Simulation summary

1. SrTbAl₄ [R3̄m]: DFT (r2SCAN) formation energy -0.4 eV per atom
2. Mg2AlO2(PO4) [C2/m]: DFT (r2SCAN) density 3.43 g/cm³, energy above competing phases 93 meV/atom, cohesive energy 5.65 eV/atom
3. MgNbN2 [C2/m]: DFT (r2SCAN) net magnetic moment 0.0 μB per atom
4. Sc₂Pt [P6̄2m]: DFT (r2SCAN) formation energy -1.0 eV per atom
5. KLiO₂ [Cmme]: r2SCAN+rVV10 net magnetic moment 0.0 μB per atom
6. Cd knocked out of AlAs at −2.5% strain: PBEsol Born-Oppenheimer dynamics displacement threshold 6.97 eV
7. HF with O=C(O)C₁CC₁ at 160 °C and 3000 Pa: B3LYP-D3(BJ) (remark: the pressure is the additive's, beside 1,000 Pa of HF) helper's saddle energy on nitride -0.29 eV, helper's saddle energy on oxide 0.11 eV
8. 10^15.1 cm⁻³ Ga-doped germanium grown at a temperature of 600 °C: VASP (PBEsol) log10 of the holes per cm³ 18.78, acceptor level 0.00790 eV, supersaturation -1.61 eV
9. CsTi₃Bi₂Sb₃(0001) [P6₃/mmc]: r2SCAN+rVV10 work function 2.5 eV
10. hole in zircon HfSiO4: our DFT code (PBEsol with a tuned U) self-trapping energy 0.359 eV, hopping barrier 0.412 eV, optical depth 1.99 eV
11. HO–Si–CH₂–Si(O)–CH₃ surface dimer under +1.5% strain: DFT-PBE strain and crowding energy 0.95 eV per dimer, ionisation energy 4.35 eV
12. NiAl [P213]: DFT (r2SCAN) formation energy -0.6 eV per atom [measured: NiAl (β′, Pm-3m): formation enthalpy = -118 kJ/mol (298 K)]
13. ScHfV₂Si₂(001) [P4mm]: DFT (r2SCAN) surface energy 1.6 J/m²
14. CsCl-type CsBr [Pm-3m]: vdW-DF3-opt2 net magnetic moment 0.0 μB per atom
15. Ba₂TeF₂ [P3̄m1]: r2SCAN+rVV10 volume 29 Å³ per atom
16. SrZnH4 [I41/a]: DFT (r2SCAN) density 3.50 g/cm³, energy above competing phases 40 meV/atom, cohesive energy 2.48 eV/atom
17. crystal of GaSb grown at anion share 0.5 and a temperature of 450 °C, with zinc doping of 10^19 per cm³: HSE (33% exact exchange) defect energies in mass action (remark: an upper limit) log10 of the compensating charge per cm³ 12
18. Ca₄Cu₂ZnSi₃ [P2₁/m]: DFT (r2SCAN) volume 22 Å³ per atom
19. crystal of GaAs grown at anion share 1 and a temperature of 400 °C, with zinc doping of 10^19.27 per cm³: VASP (PBEsol with hybrid band edges) log10 of the holes per cm³ 19.25, log10 of the compensating charge per cm³ 17.96, log10 of the solubility per cm³ 18.79, supersaturation 0.132 eV
20. CoSbSe(100) [P2₁/c], without spin polarization: r2SCAN+rVV10 ionization potential 4.8 eV
21. ScNi₃ [P6₃/mmc]: DFT (r2SCAN) formation energy -0.3 eV per atom
22. NaAlGe2O6 [P21]: DFT (r2SCAN) density 2.85 g/cm³, energy above competing phases 40 meV/atom, cohesive energy 5.16 eV/atom
23. ScRuSi [Pnma]: DFT (r2SCAN) formation energy -0.9 eV per atom
24. GaSb strained by +1.4%: golden rule with model ε(q) on k·p from HSE with spin-orbit coupling, exact exchange interpolated by composition log10 of the direct electron Auger coefficient Cn -28.99 cm⁶/s